Simulation summary

* gas-phase reaction Hf(MeCp)2(CH3)2 + Si(O)(OSiH3)2 → Hf(OSi(OSiH3)2(cyclo[C(CH3)CHCHCHCH]))(MeCp)(CH3)2, second reactant: a molecular model of a silanone, which is an Si=O; surface modeled: silica: ωB97M-V//ωB97X-D3(BJ) (remark: not checked against measurements; a lower saddle may exist) enthalpic barrier at 298 K from infinitely separated reactants along the singlet reaction path 11.5 kJ/mol
* a-InGaZnO (In:Ga:Zn = 3:2:1), O atom (bonded to 2 In and 1 Ga; to 3 In and 1 Ga without the defect; 3.79 Å from the defect) at interstitial H (charge -1; as a hydroxyl; nearest metals In at 2.5 Å, In at 2.6 Å, Ga at 2.6 Å, In at 2.6 Å and In at 2.8 Å): r2SCAN (remark: such values missed their lab check; a learned potential made the glass; it may ionize in a larger cell; metals trap two of the electrons, and in HSE06 such forms are almost never as stable as charge +1) C_Q (e²qQ/h) of ¹⁷O 5.58 MHz, quadrupolar asymmetry parameter ηQ 0.50
* unimolecular decomposition Co(CF3)(CO)4⁻ → CF3 + Co(CO)4⁻ in vacuum: ωB97M-V//ωB97X-D3(BJ) (remark: not checked against measurements; far from the other functionals; the double hybrid and the other functionals disagree) dissociation energy at 0 K 1.05 eV
* gas-phase abstraction pathway from Zn(C2H5)2 + CH3 to Zn(C2H4)(C2H5) + CH4: ωB97M-V//ωB97X-D3(BJ) enthalpy of reaction at 298 K -49.9 kJ/mol, Gibbs free energy of reaction at 100 °C and 1 bar -47.5 kJ/mol, Gibbs free energy of reaction at 200 °C and 1 bar -46.8 kJ/mol, Gibbs free energy of reaction at 300 °C and 1 bar -46.1 kJ/mol, Gibbs free energy of reaction at 400 °C and 1 bar -45.4 kJ/mol
* initially bare monoclinic HfO2(-111), after adding 10.7 HCl per nm², one impact of a neutral 25 eV Ar atom, incident along the normal, on a line that passes 1.65 Å from Cl 1.4 Å below the top and 0.67 Å from H 4.0 Å below the top, slab at 0 K, depths below the host's highest atom, negative above it: r²SCAN molecular dynamics (remark: the total energy wasn't well conserved; one trajectory, not a mean) instantaneous slab kinetic energy (t = 36.9 fs) 0.16 eV, instantaneous slab kinetic energy (t = 42.9 fs) 0.19 eV, instantaneous slab kinetic energy (t = 79.1 fs) 5.45 eV, instantaneous slab kinetic energy (t = 183.7 fs) 8.42 eV, instantaneous slab kinetic energy (t = 365.9 fs) 7.52 eV, instantaneous slab kinetic energy (t = 504 fs) 6.15 eV
* amorphous InGaZnO4 surface carrying 6.9 × 10¹⁴ OH/cm², band of the skeletal bend at C bonded to three C and N (mixed with the rock of CH3 bonded to C; the highest in wavenumber of 3 such; one mode per cell) at the reacting site before the step O-H* + O-SiH2(NHtBu)* → (O)2SiH2* + tBuNH2 (earlier: SiH2(NHtBu)2 binds at O-H and loses NHtBu as tBuNH2), 1.2 nm² cell: PBEsol (remark: not checked against measurements; one small patch, and a learned potential made the glass; rough, from few k-points) absolute IR intensity A per cell (E ∥ surface, both directions summed) 4.0 km/mol
* orthorhombic Hf0.5Zr0.5O2 sandwiched between two TiN(111) electrodes with 5.6 extra O/nm², Ti atom (bonded to 3 N at 2.00 to 2.09 Å, 1 F at 2.12 Å and 1 O at 2.19 Å; bonded to the added F; in the electrode's outer plane that the polarization points away from) at interstitial F (2.1 Å into the orthorhombic Hf0.5Zr0.5O2 from the electrode's outer plane that the polarization points away from) in a stack: r²SCAN ΔSCF (remark: atoms' shifts narrowly missed their lab check; one small model of the interface; the oxide has a head-to-head domain wall) Ti 2p3/2 core-electron binding energy (CEBE) from the Fermi level, with one-line calibration to experiment 454.99 eV, Ti 2p binding energy shift with respect to the average peak position within the electrode without the defect -0.16 eV
* polar orthorhombic (Pca21) ZrO2 with uncompensated vacancies on 3.12% of the O sites, (111) film at +2% biaxial strain, Zr32O62 cell, uniform polarization reversal through the tetragonal structure: r²SCAN+rVV10 (remark: not checked against measurements) ferroelectric switching energy barrier 32.7 meV per formula unit, reaction energy of polarization switching, E_final − E_initial, without dopant rearrangement 2.4 meV per formula unit, half of the polarisation reversal 2P_s along the c-axis 49.7 μC/cm2, spontaneous polarization in the film thickness direction 28.4 μC/cm2
* amorphous InGaO_x (In/Ga = 1/2), O atom (bonded to 3 Ga; 3.95 Å from the defect) at interstitial H (charge -1; as H on metal; nearest metals Ga at 1.6 Å, In at 2.5 Å, Ga at 2.7 Å, Ga at 2.8 Å and In at 3.5 Å): r2SCAN (remark: not checked against measurements; a learned potential made the glass; usually not the lowest form at this charge; includes a lasting rearrangement of the glass; without the cell's charged background, about 0.2 eV higher per unit of positive charge; with the core hole its sign may differ) O 1s binding energy shift without final-state effects, relative to the O average in the defect-free film 0.29 eV, initial-state ΔBE(O 1s) vs. the same atom without the defect 0.04 eV
* wurtzite-phase Al0.67Sc0.33N(0001) layer between two molybdenum (110) contacts held at the same potential, 8 cation planes thick, ordered alloy with zigzag chains of the rarer cation, bcc Mo strained to fit the film, single domain, with Ga in place of all the outermost cations at its top interface, at the bottom electrode: PBEsol with a finer k-mesh on r²SCAN+rVV10 geometries (remark: the same calculation in r2SCAN+rVV10 missed its lab check; an interface reacted; includes any change in the interface's bonding) change in electron Schottky barrier height on polarization reversal (P away from minus toward the electrode) -0.51 eV
* the reaction ScCp2Cl* → Sc(cyclo[CCHCHCHCH])CpCl* + H* on Al/Sc-terminated Al3Sc(111) precovered with 10.3 H per nm², 2.03 nm² cell: rev-vdW-DF2 (remark: this method missed its lab check on clean surfaces' barriers; any barrier to entering the layer is left out) ETS relative to the gas-phase reactant 0.07 eV
* initially bare Si(100), with buckled dimers (p(2×2)), then modified (added Br: 1.7 per nm²), recoil ejection of Br from the surface, kick along the outward normal to the Br atom, which has 1 Br-Si bond to the surface and is outermost, 1.18 nm² cell at 0 K: HSE06 on r²SCAN geometries (remark: the same calculation in r2SCAN missed its lab check on differences between elements' cohesive energies) energy cost of removing a neutral bromine atom with all atomic positions fixed 3.59 eV
* O-site vacancy in 5:1 In:Y amorphous oxide (cation atomic ratio): DD-PBE0 (remark: a learned potential made the glass; not checked against measurements) SD over sites of the lowest one-hop vacancy diffusion barrier, charge state +2 0.39 eV
* a-InGaZnO (In:Ga:Zn = 2:3:1), Ga atom (bonded to 4 O; 3.19 Å from the defect) at interstitial H (charge -1; as H on metal; nearest metals Zn at 1.6 Å, Ga at 1.7 Å, Ga at 3.2 Å, Ga at 3.5 Å and Zn at 3.6 Å): LAK on r²SCAN geometries (remark: such values missed their lab check; a learned potential made the glass; usually not the lowest form at this charge; the sign means little, as η is near 1) ⁷¹Ga quadrupole coupling C_Q (eQV_zz/h) -25.8 MHz
* bare β-Si3N4(0001), C atom (bonded to 3 H and C; 2.3 Å above the adsorbate-free surface's top heavy atom) of intact adsorbed SiH2(NEt2)2, coverage 0.67 per nm²: HSE06 ΔSCF on r²SCAN+rVV10 geometries (remark: not checked against measurements; the surface is metastable, as it has a lower form; partly dissociated, with a bond stretched by over 18%; at best metastable, as a reacted form is lower) C 1s binding energy shift vs. C bonded to 3 H and C in gas-phase BDEAS -0.26 eV
* amorphous InGaO_x (In/Ga = 2/1), O atom (bonded to 1 In and 2 Ga; 3.12 Å from the defect) at an O vacancy holding one H (charge -1; as H on metal; the missing O was bonded to 1 In and 2 Ga; nearest metals Ga at 1.7 Å, Ga at 1.9 Å, In at 1.9 Å, In at 3.2 Å and In at 3.3 Å): HSE06 on r²SCAN geometries (remark: such values missed their lab check; a learned potential made the glass; it may ionize in a larger cell; metals trap two of the electrons, and in HSE06 such forms are almost never as stable as charge +1) C_Q (e²qQ/h) of ¹⁷O 5.49 MHz
* CdTe (F-43m) with Br on 3.12% of the Te sites (4.5×10²⁰ cm⁻³), periodic array of neutral dopants, at the undoped r2SCAN+rVV10 lattice, no spin-orbit coupling: TASK on r²SCAN geometries (remark: the same calculation in HSE06 missed its lab check; the Fermi level is uncertain; the sampled k-points may miss some valleys) EF − EV 2.776 eV, blue shift of the absorption edge 0.904 eV
* H-transfer step from adsorbed CH2C(O)CHCO to the Rh(100) surface, CH2C(O)CHCO* → CHC(O)CHCO* + H*: r²SCAN+rVV10//rev-vdW-DF2 (remark: not checked against measurements) ΔrE for separately adsorbed species 0.39 eV
* glassy SiO_x at x = 1.5 (Si44O66 structural model), reaction Si-O + H2 → Si-H + H-O of one molecule with one Si-O bond, at one 1.62 Å bond picked as typical, with the attacked Si bonded to 3 O and 1 Si, and the leaving O to 2 Si at an angle of 148° to the bond, with the molecule beside it, before it reacts: r²SCAN+rVV10 (remark: the glass is a bond-switching model) attacked-Si Bader charge 2.47 e, Bader charge on the leaving O atom -1.63 e, Bader charge of the molecule's attacking hydrogen 0.01 e, Bader charge of the transferred hydrogen -0.01 e
* hexagonal gallium(III) nitride, complex formed by a Fe dopant on a Ga site and the Li interstitial, charge 0, spin 2, about Cs symmetry, nucleus: N with 1 Li at 1.89 Å, 3 Ga at 1.93 to 1.97 Å and 1 Fe at 2.15 Å, 2.15 Å from the atom with the most spin, mean of 2 alike: r²SCAN on HSE06 geometries (remark: in a test radical the isotropic part was over 25% off the all-electron value) ¹⁴N isotropic hyperfine coupling constant 4.62 MHz, dipolar hyperfine coupling T of ¹⁴N (A∥ = A_iso + 2T) 0.76 MHz
* iridium (Ir) (space group Fm-3m), molybdenum as a solute on the (111) face, unreconstructed, with the B step (close-packed, with a triangular microfacet), on the vicinal (332) surface with terraces 12.5 Å wide, one Mo per 8.1 Å of step, with Mo as an adatom on the terrace, in an hcp hollow: r²SCAN+rVV10 on rescaled PBEsol geometries atomic magnetic moment of molybdenum 0.0 μB
* silyl-transfer reaction MoO2Br2 + Si2Cl6 → MoO2(SiCl3)Br + SiBrCl3 in the gas phase: PW6B95-D3(BJ)//ωB97X-D3(BJ) (remark: not checked against measurements; a species has a lower, rearranged form) enthalpy of reaction at 298 K 38.2 kJ/mol
* aqueous cleavage of the Si-H bond of Si(OH)-H on an edge of a ten-atom cage cut from silicon and capped with H, as on a (100) face (a cluster model of silicon) by OH⁻ with N(CH3)4⁺, 3 further explicit waters, etchant at 1 mol/L, its parts already together, associative path: LC-ωPBE-D3(BJ)/SMD//B3LYP-D4 (remark: this method missed its lab check; the change with temperature is unreliable) log10 k (Eyring, per bond, k in s⁻¹, 80 °C, 1 M preassociated etchant) 5.4
* extra Tl atom in porous organosilicate dielectric (SiCOH) with 2 CH3 : 3 Si, Fermi level at mid-gap: DD-PBE0 on r²SCAN geometries (remark: not checked against measurements; the glass is a bond-switching model) ground-state charge state 1 e